DFT results

| Crystal | Symmetry | System | Functional | Lattice thermal conductivity within one 100 nm grain (a) [W/(m K)] | Lattice thermal conductivity within one 100 nm grain (b) [W/(m K)] | Lattice thermal conductivity within one 100 nm grain (c) [W/(m K)] |
|---|---|---|---|---|---|---|
| Mg2TeSe | Cm | at 300 K | r²SCAN+rVV10 | 4.0 | 5.9 | 4.4 |
| antiferroelectric PMW | - | at T = 300 K | r²SCAN | 0.87 | 1.4 | 1.1 |
| Ba₆N₂Te₃ | R3̄c | at T = 300 K | r²SCAN+rVV10 | 0.64 | 0.64 | 0.97 |
| WMoTe₂Se₂ | P3m1 | at T = 600 K | r²SCAN+rVV10 | 9.5 | 9.5 | 0.31 |
| ReGaSi | P4/nmm | at 600 K | r²SCAN | 6.3 | 6.3 | 3.8 |
| AlGeSe₃ | P3̄1m | at T = 600 K | r²SCAN+rVV10 | 3.1 | 3.1 | 0.50 |
| MgGaF₅ | C222₁ | at T = 300 K | r²SCAN | 3.9 | 3.4 | 5.1 |
| Ca₂(CN₂)F₂ | P3̄m1 | at T = 600 K | r²SCAN | 3.4 | 3.4 | 2.3 |